Calculated properties

compound  symmetry  case  theory  result
ReIrCu2N6  R-3  at 4 GPa  LDA  density of states within about 0.2 eV of the Fermi energy 0.567 states/eV per atom
ordered In0.5Ga0.5  I-4m2  -  PBE  ρ 6.376 g/cc; mean distance to the closest neighbouring atom 2.921 Å; lattice constant a 5.645 Å; length of lattice vector c 3.017 Å; average of the 6 shortest interatomic distances from the In site 2.953 Å